Relaxed structures from a DFT study of W on Si's site at the Si core of the Lomer edge dislocation in SiC (F-43m)

They can include metastable forms and reference structures, such as a clean host or a free molecule. Learned potentials proposed many of the starting structures, and made any amorphous part.

The defect in the dipole's cell (C280Si279W, charge +2), relaxed in r2SCAN:
560
Lattice="15.3561 -15.482 -1.5404 15.3562 15.482 1.5401 0 0 12.3218" pbc="T T T"
Si 15.285 -13.824 0
C 13.898 -12.651 0
C 16.93 -12.724 0
Si 15.734 -9.395 -0.001
Si 18.805 -9.437 -0.004
Si 12.729 -9.317 0
Si 9.725 -9.204 0
C 14.269 -8.26 0
C 17.303 -8.301 -0.001
C 20.416 -8.344 -0.003
C 8.187 -8.188 0
C 11.266 -8.202 0
Si 6.649 -5.154 0.001
Si 9.724 -5.159 0
Si 12.738 -5.076 -0.002
Si 15.741 -4.998 -0.003
Si 18.827 -4.951 -0.001
Si 21.971 -4.879 -0.001
Si 25.121 -4.878 -0.001
C 8.189 -4.164 0.001
C 11.2 -4.057 -0.002
C 5.18 -4.048 0.002
C 14.175 -3.917 -0.005
C 17.224 -3.867 -0.001
C 20.346 -3.796 0
C 26.744 -3.795 0
C 23.546 -3.697 0
Si 7.029 -1.023 0.003
Si 9.34 -1.042 0.003
Si 4.146 -0.687 -0.004
Si 12.259 -0.72 -0.011
Si 1.102 -0.589 -0.001
Si 15.288 -0.602 -0.004
Si 18.377 -0.523 0
Si 28.719 -0.519 0
Si 21.561 -0.366 0
Si 25.533 -0.365 0
C 15.045 -14.91 1.541
Si 14.054 -11.564 1.541
Si 17.081 -11.635 1.541
C 15.642 -10.484 1.541
C 18.718 -10.55 1.541
C 12.667 -10.369 1.541
Si 8.187 -7.179 1.541
Si 11.269 -7.184 1.54
Si 14.284 -7.196 1.54
Si 17.321 -7.193 1.54
Si 20.429 -7.195 1.54
Si 23.543 -7.202 1.54
C 6.642 -6.167 1.541
C 9.733 -6.169 1.54
C 12.777 -6.116 1.54
C 15.789 -6.084 1.539
C 18.867 -6.076 1.54
C 21.989 -6.04 1.54
Si 8.188 -3.167 1.541
Si 5.25 -3.007 1.542
Si 11.133 -3.028 1.539
Si 14.074 -2.849 1.536
Si 17.12 -2.771 1.539
Si 20.271 -2.671 1.54
Si 26.826 -2.668 1.54
Si 23.548 -2.538 1.54
C 6.777 -2.029 1.545
C 9.616 -2.044 1.541
C 3.917 -1.761 1.539
C 12.479 -1.788 1.531
C 15.49 -1.686 1.538
C 18.577 -1.619 1.54
C 28.518 -1.616 1.54
C 21.781 -1.484 1.54
C 25.312 -1.483 1.54
Si 10.493 1.304 1.542
Si 6.094 1.425 1.535
Si 2.987 1.59 1.538
Si 13.433 1.563 1.538
Si 16.46 1.652 1.54
Si 19.457 1.756 1.54
Si 27.635 1.757 1.54
Si 22.259 2.086 1.541
Si 24.831 2.086 1.54
C 7.841 2.459 1.528
C 4.693 2.658 1.537
C 11.688 2.665 1.542
C 14.807 2.758 1.541
C 17.836 2.831 1.54
C 20.708 3.052 1.541
C 26.38 3.051 1.54
C 23.544 3.324 1.541
Si 6.595 5.981 1.507
Si 9.768 5.966 1.52
Si 12.919 6.047 1.536
Si 15.996 6.09 1.539
Si 19.001 6.168 1.54
Si 22.004 6.279 1.54
C 8.186 7.104 1.541
C 11.307 7.13 1.538
C 14.424 7.179 1.54
C 17.461 7.223 1.54
C 20.464 7.282 1.54
Si 18.997 10.416 1.541
Si 12.908 10.534 1.54
Si 15.996 10.493 1.54
C 14.511 11.618 1.54
C 17.562 11.575 1.54
Si 15.285 -13.824 3.081
C 13.898 -12.651 3.081
C 16.93 -12.724 3.081
Si 15.734 -9.395 3.082
Si 18.805 -9.437 3.085
Si 12.73 -9.317 3.081
Si 9.726 -9.204 3.081
C 14.269 -8.26 3.081
C 17.303 -8.3 3.082
C 20.416 -8.344 3.084
C 8.187 -8.188 3.081
C 11.266 -8.201 3.081
Si 6.649 -5.155 3.081
Si 9.725 -5.16 3.081
Si 12.74 -5.077 3.081
Si 15.743 -4.999 3.081
Si 18.829 -4.951 3.081
Si 21.971 -4.879 3.081
Si 25.121 -4.878 3.081
C 8.19 -4.165 3.081
C 11.202 -4.058 3.081
C 5.18 -4.048 3.081
C 14.178 -3.918 3.081
C 17.226 -3.868 3.081
C 20.348 -3.796 3.081
C 26.744 -3.795 3.081
C 23.546 -3.697 3.081
Si 9.352 -1.052 3.081
Si 7.03 -1.013 3.081
Si 12.306 -0.756 3.081
Si 4.138 -0.689 3.081
Si 1.098 -0.59 3.081
Si 15.308 -0.61 3.081
Si 18.385 -0.525 3.081
Si 28.717 -0.519 3.081
Si 21.563 -0.367 3.081
Si 25.533 -0.365 3.081
C 10.598 0.303 3.081
C 5.844 0.373 3.081
C 2.765 0.509 3.081
C 13.636 0.486 3.081
C 16.698 0.567 3.081
C 19.779 0.67 3.081
C 27.315 0.671 3.081
C 22.729 1.069 3.081
C 24.362 1.069 3.081
W 8.142 3.569 3.081
Si 4.807 3.745 3.081
Si 11.546 3.766 3.081
Si 14.647 3.852 3.081
Si 17.678 3.92 3.081
Si 20.617 4.103 3.081
Si 26.471 4.102 3.081
Si 23.544 4.289 3.081
C 6.517 4.819 3.081
C 9.852 4.789 3.08
C 13.006 4.928 3.081
C 16.086 4.998 3.081
C 19.064 5.114 3.081
C 22.016 5.275 3.081
C 25.07 5.275 3.081
Si 11.299 8.285 3.081
Si 14.41 8.293 3.081
Si 17.449 8.291 3.081
Si 20.462 8.301 3.081
C 9.742 9.441 3.081
C 12.864 9.404 3.081
C 15.944 9.4 3.081
C 18.956 9.371 3.081
Si 14.624 12.72 3.081
Si 17.678 12.656 3.08
C 16.253 13.807 3.08
C 15.049 -14.91 4.622
Si 14.06 -11.564 4.621
Si 17.098 -11.632 4.622
C 18.737 -10.553 4.623
C 15.65 -10.485 4.622
C 12.67 -10.37 4.621
Si 8.186 -7.179 4.622
Si 11.269 -7.184 4.622
Si 14.284 -7.196 4.622
Si 17.322 -7.192 4.623
Si 20.429 -7.194 4.628
Si 23.544 -7.201 4.626
C 6.642 -6.167 4.621
C 9.733 -6.169 4.622
C 12.777 -6.116 4.622
C 15.789 -6.084 4.623
C 18.866 -6.075 4.623
C 21.989 -6.039 4.621
Si 8.188 -3.167 4.62
Si 5.25 -3.007 4.62
Si 11.133 -3.028 4.623
Si 14.074 -2.849 4.626
Si 17.12 -2.771 4.622
Si 20.271 -2.67 4.621
Si 26.826 -2.668 4.621
Si 23.548 -2.537 4.621
C 6.777 -2.029 4.617
C 9.616 -2.044 4.621
C 3.917 -1.76 4.623
C 12.479 -1.788 4.63
C 15.489 -1.686 4.624
C 18.577 -1.619 4.622
C 28.518 -1.616 4.621
C 21.781 -1.484 4.621
C 25.312 -1.483 4.621
Si 10.491 1.305 4.619
Si 6.094 1.425 4.627
Si 2.988 1.59 4.623
Si 13.432 1.563 4.624
Si 16.46 1.652 4.622
Si 19.457 1.756 4.621
Si 27.636 1.757 4.621
Si 22.259 2.086 4.621
Si 24.831 2.086 4.621
C 7.843 2.457 4.634
C 4.693 2.658 4.625
C 11.687 2.665 4.62
C 14.807 2.758 4.621
C 17.836 2.831 4.621
C 20.708 3.052 4.621
C 26.38 3.051 4.621
C 23.544 3.324 4.621
Si 9.768 5.966 4.642
Si 12.919 6.047 4.625
Si 15.996 6.09 4.622
Si 19.001 6.168 4.622
Si 22.004 6.279 4.621
C 8.186 7.104 4.621
C 11.307 7.13 4.623
C 14.424 7.179 4.622
C 17.461 7.223 4.622
C 20.464 7.282 4.621
Si 18.997 10.416 4.621
Si 12.908 10.534 4.622
Si 15.996 10.493 4.621
C 14.51 11.618 4.621
C 17.562 11.576 4.621
Si 6.596 5.981 4.654
Si 15.297 -13.823 6.161
C 13.906 -12.651 6.161
C 16.953 -12.724 6.161
Si 15.738 -9.395 6.162
Si 18.813 -9.437 6.165
Si 12.731 -9.317 6.162
Si 9.726 -9.205 6.162
C 14.271 -8.261 6.162
C 17.306 -8.302 6.163
C 20.421 -8.346 6.166
C 8.187 -8.188 6.162
C 11.266 -8.202 6.162
Si 6.649 -5.154 6.161
Si 9.724 -5.159 6.162
Si 12.737 -5.076 6.163
Si 15.741 -4.997 6.164
Si 18.826 -4.949 6.163
Si 21.971 -4.878 6.163
Si 25.121 -4.878 6.162
C 8.189 -4.164 6.161
C 11.2 -4.057 6.164
C 5.18 -4.048 6.16
C 14.175 -3.916 6.167
C 17.223 -3.866 6.163
C 20.346 -3.794 6.162
C 26.744 -3.794 6.162
C 23.546 -3.696 6.161
Si 7.029 -1.023 6.159
Si 9.339 -1.041 6.159
Si 4.146 -0.686 6.166
Si 12.259 -0.72 6.173
Si 1.102 -0.589 6.163
Si 15.288 -0.601 6.165
Si 18.377 -0.523 6.162
Si 28.719 -0.519 6.162
Si 21.561 -0.366 6.162
Si 25.533 -0.364 6.161
C 5.856 0.371 6.166
C 10.523 0.354 6.176
C 2.772 0.51 6.163
C 13.609 0.499 6.166
C 16.686 0.57 6.162
C 19.773 0.671 6.162
C 27.316 0.671 6.161
C 22.728 1.069 6.161
C 24.361 1.069 6.161
Si 8.123 3.623 6.192
Si 4.864 3.766 6.168
Si 11.485 3.767 6.176
Si 14.626 3.851 6.165
Si 17.67 3.92 6.162
Si 20.614 4.103 6.161
Si 26.472 4.102 6.161
Si 23.543 4.289 6.161
C 6.561 4.807 6.178
C 9.768 4.767 6.15
C 12.977 4.922 6.161
C 16.075 4.995 6.162
C 19.059 5.112 6.162
C 22.015 5.274 6.161
C 25.071 5.274 6.161
Si 11.299 8.284 6.166
Si 14.41 8.292 6.163
Si 17.448 8.291 6.162
Si 20.461 8.301 6.162
C 9.743 9.442 6.162
C 12.864 9.405 6.162
C 15.943 9.4 6.162
C 18.956 9.371 6.161
Si 14.624 12.72 6.162
Si 17.678 12.656 6.162
C 16.253 13.807 6.162
C 15.055 -14.908 7.702
Si 14.064 -11.564 7.702
Si 17.108 -11.632 7.701
C 18.75 -10.558 7.701
C 15.656 -10.487 7.702
C 12.672 -10.371 7.702
Si 8.186 -7.179 7.702
Si 11.268 -7.184 7.702
Si 14.284 -7.196 7.702
Si 17.322 -7.192 7.702
Si 20.427 -7.194 7.702
Si 23.543 -7.203 7.702
C 6.642 -6.166 7.701
C 9.732 -6.169 7.702
C 12.776 -6.116 7.702
C 15.788 -6.085 7.703
C 18.865 -6.073 7.702
C 21.988 -6.038 7.702
Si 8.186 -3.165 7.701
Si 5.248 -3.01 7.701
Si 11.125 -3.019 7.703
Si 14.059 -2.836 7.706
Si 17.112 -2.766 7.703
Si 20.267 -2.669 7.702
Si 26.826 -2.667 7.702
Si 23.547 -2.537 7.702
C 6.771 -2.034 7.698
C 9.609 -2.038 7.7
C 3.918 -1.761 7.704
C 12.46 -1.771 7.71
C 15.478 -1.68 7.704
C 18.57 -1.617 7.702
C 28.519 -1.615 7.702
C 21.778 -1.483 7.702
C 25.312 -1.482 7.702
Si 6.197 1.431 7.701
Si 10.151 1.447 7.705
Si 3.021 1.593 7.702
Si 13.349 1.592 7.705
Si 16.435 1.658 7.702
Si 19.448 1.757 7.702
Si 27.64 1.757 7.701
Si 22.256 2.086 7.701
Si 24.831 2.086 7.702
C 8.181 2.41 7.692
C 4.76 2.659 7.702
C 11.605 2.654 7.701
C 14.773 2.755 7.701
C 17.823 2.83 7.702
C 20.704 3.051 7.701
C 26.382 3.05 7.701
C 23.543 3.324 7.701
Si 9.748 5.949 7.706
Si 6.602 5.964 7.714
Si 12.91 6.044 7.704
Si 15.991 6.089 7.703
Si 18.999 6.167 7.702
Si 22.003 6.278 7.702
C 8.183 7.108 7.702
C 11.297 7.122 7.7
C 14.419 7.177 7.702
C 17.458 7.222 7.702
C 20.463 7.281 7.702
Si 18.997 10.416 7.701
Si 12.907 10.533 7.703
Si 15.996 10.493 7.702
C 14.51 11.618 7.702
C 17.562 11.575 7.702
Si 15.297 -13.823 9.242
C 13.906 -12.651 9.242
C 16.953 -12.724 9.241
Si 15.737 -9.396 9.241
Si 18.813 -9.437 9.238
Si 12.731 -9.317 9.241
Si 9.725 -9.205 9.242
C 14.271 -8.262 9.241
C 17.306 -8.303 9.241
C 20.421 -8.346 9.237
C 8.186 -8.189 9.242
C 11.266 -8.203 9.241
Si 6.649 -5.154 9.242
Si 9.723 -5.157 9.242
Si 12.735 -5.074 9.242
Si 15.738 -4.995 9.241
Si 18.825 -4.948 9.241
Si 21.97 -4.878 9.241
Si 25.121 -4.878 9.241
C 8.188 -4.163 9.242
C 11.197 -4.055 9.242
C 5.179 -4.048 9.242
C 14.171 -3.914 9.242
C 17.221 -3.865 9.242
C 20.345 -3.794 9.242
C 26.744 -3.795 9.241
C 23.545 -3.696 9.242
Si 7.031 -1.031 9.242
Si 9.333 -1.033 9.242
Si 4.157 -0.682 9.242
Si 12.209 -0.681 9.242
Si 1.108 -0.588 9.242
Si 15.268 -0.591 9.242
Si 18.369 -0.52 9.242
Si 28.721 -0.518 9.242
Si 21.558 -0.366 9.242
Si 25.533 -0.364 9.242
C 5.883 0.379 9.242
C 10.477 0.385 9.242
C 2.784 0.513 9.242
C 13.585 0.51 9.242
C 16.674 0.572 9.242
C 19.768 0.672 9.242
C 27.318 0.671 9.242
C 22.726 1.069 9.242
C 24.361 1.069 9.242
Si 8.181 3.588 9.242
Si 4.889 3.764 9.242
Si 11.476 3.766 9.242
Si 14.619 3.851 9.242
Si 17.666 3.92 9.242
Si 20.613 4.102 9.242
Si 26.474 4.102 9.242
Si 23.543 4.289 9.242
C 6.588 4.785 9.242
C 9.778 4.779 9.242
C 12.975 4.92 9.242
C 16.072 4.994 9.242
C 19.057 5.112 9.242
C 22.014 5.273 9.242
C 25.071 5.273 9.242
Si 11.294 8.278 9.242
Si 14.408 8.291 9.242
Si 17.447 8.291 9.242
Si 20.461 8.302 9.242
C 9.742 9.442 9.242
C 12.861 9.402 9.242
C 15.942 9.399 9.242
C 18.956 9.371 9.241
Si 14.625 12.72 9.242
Si 17.679 12.657 9.243
C 16.255 13.808 9.242
C 15.049 -14.91 10.781
Si 14.059 -11.564 10.782
Si 17.098 -11.632 10.781
C 18.737 -10.554 10.78
C 15.65 -10.486 10.781
C 12.669 -10.37 10.782
Si 8.186 -7.178 10.782
Si 11.268 -7.184 10.781
Si 14.283 -7.196 10.781
Si 17.321 -7.193 10.78
Si 20.428 -7.194 10.774
Si 23.543 -7.201 10.777
C 6.642 -6.166 10.782
C 9.732 -6.169 10.781
C 12.776 -6.116 10.781
C 15.788 -6.085 10.78
C 18.866 -6.075 10.78
C 21.989 -6.039 10.781
Si 8.186 -3.165 10.783
Si 5.248 -3.01 10.783
Si 11.125 -3.02 10.78
Si 14.059 -2.836 10.778
Si 17.112 -2.767 10.78
Si 20.267 -2.669 10.781
Si 26.826 -2.668 10.781
Si 23.547 -2.537 10.782
C 6.771 -2.034 10.786
C 9.609 -2.038 10.783
C 3.918 -1.761 10.78
C 12.46 -1.771 10.773
C 15.478 -1.68 10.779
C 18.57 -1.617 10.781
C 28.519 -1.615 10.782
C 21.778 -1.483 10.782
C 25.312 -1.483 10.782
Si 6.197 1.43 10.782
Si 10.15 1.447 10.779
Si 3.021 1.593 10.782
Si 13.349 1.592 10.779
Si 16.435 1.658 10.781
Si 19.448 1.757 10.782
Si 27.64 1.757 10.782
Si 22.256 2.086 10.782
Si 24.831 2.086 10.782
C 8.181 2.41 10.791
C 4.76 2.658 10.782
C 11.605 2.654 10.783
C 14.773 2.755 10.782
C 17.823 2.83 10.782
C 20.703 3.051 10.782
C 26.382 3.05 10.782
C 23.543 3.324 10.782
Si 9.748 5.949 10.778
Si 6.602 5.964 10.769
Si 12.91 6.044 10.78
Si 15.991 6.089 10.781
Si 18.999 6.167 10.782
Si 22.003 6.278 10.782
C 8.183 7.108 10.782
C 11.297 7.122 10.784
C 14.419 7.177 10.782
C 17.458 7.222 10.782
C 20.463 7.282 10.782
Si 18.996 10.416 10.782
Si 12.907 10.533 10.781
Si 15.996 10.493 10.781
C 14.51 11.618 10.782
C 17.561 11.575 10.782
C 5.856 0.371 12.318
C 10.524 0.354 12.307
C 2.772 0.51 12.321
C 13.609 0.499 12.318
C 16.686 0.57 12.321
C 19.773 0.671 12.322
C 27.316 0.671 12.322
C 22.728 1.069 12.322
C 24.361 1.069 12.322
Si 8.123 3.623 12.292
Si 4.864 3.766 12.316
Si 11.485 3.767 12.307
Si 14.627 3.852 12.318
Si 17.67 3.92 12.321
Si 20.614 4.103 12.322
Si 26.472 4.102 12.322
Si 23.543 4.289 12.322
C 6.561 4.807 12.306
C 9.768 4.767 12.333
C 12.977 4.922 12.323
C 16.075 4.995 12.322
C 19.059 5.113 12.322
C 22.015 5.274 12.322
C 25.071 5.274 12.322
Si 11.299 8.284 12.317
Si 14.41 8.292 12.32
Si 17.448 8.291 12.322
Si 20.461 8.302 12.322
C 9.743 9.442 12.322
C 12.864 9.404 12.321
C 15.943 9.4 12.322
C 18.956 9.371 12.322
Si 14.625 12.72 12.321
Si 17.679 12.657 12.321
C 16.255 13.808 12.321
